[rev-vdW-DF2] WSn (I4/mmm, No. 139): average volume per atom = 21 A^3/atom
[GLLB-SC] MgCdSTe (R3m, No. 160), biaxially strained by -1% in the (0001) plane: calculated band gap Eg = 2.0 eV